Simulation summary

Q: What does RPBE ΔSCF on r2SCAN+rVV10 geometries give for a C atom (bonded to 3 C, and to W of the surface) of intact adsorbed Pt(MeCp)Me3 on uncovered (110) face of tungsten (θ = 0.88 nm⁻²) (remark: its lab check passed, but had no case like this; partly dissociated, with a bond stretched by over 18%; at best metastable, as a reacted form is lower)?
A: The C 1s core-level binding energy relative to E_F (calibrated against one experimental peak) is 284.61 eV.

Task: estimate the rev-vdW-DF2 result for the reaction Al(N(CH3)2)(iPr-amd)* → Al(iPr-amd)* + N(CH3)2* on Al-terminated Ni2Al3(10-11) (iPr-amd: N,N'-diisopropylacetamidinate) (remark: this method puts whole depositions too far uphill).
Answer: reaction energy with each species adsorbed separately -0.09 eV

Q: What does LAK on r2SCAN geometries give for an O atom (bonded to 2 Ga and 1 Zn at 1.79 to 1.96 Å) in In-Ga-Zn oxide (amorphous, 1:4:1 metal atomic ratio) (pristine structure from quench run 7) (remark: such values missed their lab check; a learned potential made the glass)?
A: The ¹⁷O quadrupolar coupling constant C_Q is 4.74 MHz.

Task: estimate the DD-r2SCAN result for the Ge_Si-F_i complex in α-quartz silicon dioxide (most stable geometry for each charge state) (remark: not checked against measurements).
Answer: minimum principal component of the elastic dipole tensor, charge state -1, Fermi level at the valence band maximum (positive for expansion) 0.7 eV, intermediate principal value of the elastic dipole tensor (positive = expansive) for charge state -1, Fermi level at the VBM 5.8 eV and elastic dipole tensor, max. principal value (q = -1, E_F at VBM, > 0 for expansion) 9.3 eV

Q: What does DFT (PBEsol) give for the antipolar Pbca phase of ZrO2 with Nd substituted on 6.25% of the cation sites and 1.56% of the O sites vacant for charge compensation (epitaxially strained to the (001) plane of the polar phase at 0% biaxial strain, in its own lowest-energy orientation, single Zr30Nd2O63 SQS) (remark: not checked against measurements)?
A: The total energy relative to the ferroelectric orthorhombic (Pca2_1) film is -3.9 meV per formula unit.

Q: What does LAK on r2SCAN geometries give for an O atom (bonded to 3 In and 1 Zn at 2.11 to 2.30 Å) in In-Ga-Zn oxide (amorphous, 5:1:3 metal atomic ratio) (pristine structure from quench run 5) (remark: such values missed their lab check; a learned potential made the glass)?
A: The ¹⁷O quadrupolar coupling constant C_Q is 3.00 MHz.

Q: What does r2SCAN+rVV10 with HSE06 band edges give for interstitial Pd in GaAlSb2 (P-4m2) (an ordered alloy, in the growth that favours it most, with chemical potentials relative to the elements of -1.36 eV for Pd) (remark: a lower state may be missing; the defect may not keep this charge in a larger cell; not checked against measurements)?
A: The ΔE_f(q = +2) with the Fermi energy at the VBM is 2.09 eV, the ΔE_f(q = +1) with the Fermi energy at the VBM is 1.79 eV and the ΔE_f(q = -1) with the Fermi energy at the VBM is 3.44 eV.

Q: What does PBEsol + non-self-consistent spin-orbit coupling on rescaled r2SCAN geometries give for ditungsten nitride (W2N) (I4_1/amd) (remark: not checked against measurements)?
A: The area-normalised bulk conductance in the ballistic limit ([1-1-1] direction, 300 K) is 0.808 ×10¹⁵ S/m².

Q: What does LAK on r2SCAN geometries give for a Zn atom (bonded to 4 O at 1.95 to 2.03 Å) in amorphous Ga-Zn-O with Ga:Zn = 1:1 (pristine structure from quench run 7) (remark: such values missed their lab check; a learned potential made the glass)?
A: The C_Q(⁶⁷Zn) is 9.9 MHz.

Q: What does PBEsol on HSE06 geometries give for the Al_Si-B_Si complex in zircon-type hafnium orthosilicate (charge -1, spin 1/2, about Cs symmetry, nucleus: Al with 4 O at 1.72 to 1.73 Å, part of the defect, 3.2 Å from the atom with the most spin) (remark: the isotropic part lacks core polarization)?
A: The ²⁷Al Fermi contact coupling A_iso is -3.19 MHz and the ²⁷Al anisotropic hyperfine constant b (A∥ = a + 2b) is 0.32 MHz.

Q: What does r2SCAN+rVV10 give for a Cl atom (in Cl3Si; bonded to Si, and to Al of the surface; Cl-Si 2.14 Å, Cl-surface Al 2.42 Å) of the adsorbed product of the step Si2Cl6 → SiCl3* + SiCl3* (SiCl3 = trichlorosilyl) on clean AlN(10-10) slab (θ = 1.08 nm⁻²) (remark: the product may have lower forms)?
A: The vertical position with respect to the top non-H surface atom prior to adsorption is 2.1 Å.

Q: What does r2SCAN+rVV10 give for the reaction Al-O + H2S → Al-SH + H-O of one molecule with one Al-O bond in LaAlO3 with an amorphous structure (in the reacted configuration of a chosen 1.78 Å Al–O bond whose attacked Al is bonded to 4 O and whose leaving O is bonded to 2 Al and 2 La at 95°, 100° and 135° to it) (remark: a learned potential made the glass; other bonds change too; the molecule falls apart with no barrier)?
A: The Bader atomic charge Q of the attacked aluminum centre is 2.48 e, the partial charge (Bader) on the leaving O is -1.46 e, the Bader charge of the sulfur from the molecule is -0.75 e and the net Bader charge on the transferring H is 0.61 e.